Simulation summary

1. Zr3AuZn2 [P4/mmm, no. 123]: WC (remark: doubtful: it includes the strain energy of another functional's geometry) ΔH_f -0.37 eV/atom